r2SCAN+rVV10 gives the reaction Si-O + NH3 → Si-NH2 + H-O of one molecule with one Si-O bond in P-doped silica glass (PSG, atomic P/Si = 1/8, Si$_{32}$P$_4$O$_{74}$ supercell) (one bond chosen as representative, 1.61 Å long, coordination 4 O at the attacked Si and 2 Si at the leaving O, angle at that O 156°) (remark: the glass is a bond-switching model; the attacked bond doesn't fully break) a computed E$_g$ (supercell, Γ, product state) of 5.84 eV. PBE0-D3(BJ) on r2SCAN+rVV10 geometries gives the reaction Si-C + H2O → Si-OH + H-C of one molecule with one Si-C bond in amorphous SiBCN network in which 8% of the atoms are hydrogen (simulation cell Si$_{28}$B$_{24}$N$_{54}$C$_8$H$_{10}$) (at a representative 2.01 Å Si–C bond, with the attacked Si coordinated by 2 N and 2 C, and the leaving C by 4 Si at 91°, 115° and 117° to that bond) (remark: the glass is a bond-switching model; this glass's gap and easiest reactions may be those of defects) a computed band gap at Γ of the host cell before the molecule is added of 3.82 eV, a computed Γ-point band gap of the supercell in the pre-reaction complex of 3.37 eV, a computed Γ-point band gap of the cell at the transition state of 3.35 eV and a computed E$_g$ (supercell, Γ, product state) of 3.83 eV. PBE0-D3(BJ) on r2SCAN+rVV10 geometries gives the reaction Ga-O + H2 → Ga-H + H-O of one molecule with one Ga-O bond in InGaZnO$_4$ in non-crystalline form (Ga–O scission at a site chosen as representative, 2.01 Å bond, target Ga bound to 5 O, leaving-group O shared by 2 Ga and 2 Zn at 89°, 106° and 126° to the cleaved bond) (remark: a learned potential made the glass) a computed band gap at Γ of the host cell before the molecule is added of 3.42 eV and a computed Γ-point band gap of the supercell in the pre-reaction complex of 3.46 eV. PBE0-D3(BJ) on r2SCAN+rVV10 geometries gives the reaction Si-O + NH3 → Si-NH2 + H-O of one molecule with one Si-O bond in hydrogen-free silicon oxycarbide glass with 9 atomic percent carbon (simulated as Si$_{42}$C$_{10}$O$_{64}$) (for cleavage of one 1.67 Å bond selected for a low transition-state energy, where the attacked Si has 4 O neighbors and the departing O has 2 Si neighbors, with an Si–O–Si angle of 158°) (remark: the glass is a bond-switching model) a computed band gap at Γ of the host cell before the molecule is added of 6.71 eV, a computed Γ-point band gap of the supercell in the pre-reaction complex of 6.70 eV, a computed Γ-point band gap of the cell at the transition state of 6.37 eV and a computed E$_g$ (supercell, Γ, product state) of 6.75 eV.